{"compound": "ordered In0.25Al0.75N", "space_group": "Cm, no. 8", "system": "(0 1 0) surface, t_film = 8.0 Å", "method": "r²SCAN", "ionization potential (IP) [eV]": 5.6}
{"compound": "ordered AlAs0.5Sb0.5", "space_group": "P3m1, no. 156", "system": "(11-20) surface, t_film = 6.3 Å", "method": "GGA-PBE", "ionization potential (IP) [eV]": 5.1}
{"compound": "ZrTaN", "space_group": "P4/nmm, no. 129", "system": "(1 0 0) surface, t_film = 6.2 Å", "method": "GGA-PBEsol", "density of states within about 0.2 eV of the Fermi energy [states/eV per atom]": 1.042}
{"compound": "Cu2AgNi", "space_group": "P-3m1, no. 164", "system": "(10-10) surface, t_film = 9.2 Å", "method": "GGA-PBE", "mean distance to the closest neighbouring atom [Å]": 2.515, "geometric slab thickness excluding atomic radii [Å]": 7.676, "minimum nearest-neighbour distance [Å]": 2.446}
{"compound": "WMo", "system": "(001) film, about 13 Å thick ({110} on the underlying cubic axes), with Re for the outermost Mo", "method": "GGA-PBEsol", "WF [eV]": 5.0}
{"compound": "AgAuSSe", "space_group": "R3m", "system": "(11-20) surface, 8.0 Å film", "method": "GGA-PBEsol", "density of states within about 0.2 eV of the Fermi energy [states/eV per atom]": 0.500}
{"compound": "PtPdS2", "system": "(100) film, thickness ≈ 9 Å, indexed as {101} in the underlying tetragonal cell, Se substituted for the outermost S", "method": "HSE06@PBE", "ionization potential (IP) [eV]": 6.0}
{"compound": "FeBC", "space_group": "P63mc, no. 186", "system": "(10-10) surface, t_film = 9.4 Å", "method": "GGA-PBE", "surface energy per unit area [J/m²]": 1.9}